How well do first-principles methods describe LiSm3SiS7 (P63)?

### Density
| source | value | notes |
|---|---|---|
| r2SCAN+rVV10 | 4.78 g/cm³ | calculated |
| hybrid DFT (HSE06) | 4.75 g/cm³ | calculated |
| lab | 4.8 g/cm³ | hexagonal, calculated from lattice parameters |